Simulation summary

LaYIr2Al in Imm2 was studied in DFT (r2SCAN), where its EFG tensor eigenvalue Vzz for La equals -8.37 ×10²¹ V/m², its electric field gradient asymmetry η at the lanthanum nucleus equals 0.73, its magnitude of e²qQ/h at the La site equals 41.7 MHz, its highest ν_NQR(La) equals 8.43 MHz, its EFG tensor eigenvalue Vzz for Y equals -6.61 ×10²¹ V/m² and its electric field gradient asymmetry η at the yttrium nucleus equals 0.49.